Computed values

Within HSE06 with spin-orbit coupling, 1T-zirconium diselenide is found to have a signed inversion gap at the HSE06 level (positive if normal, negative if inverted) of 1.60 eV, a HSE06+SOC band gap of 0.66 eV and a HSE06 topological band gap of 0.00 eV.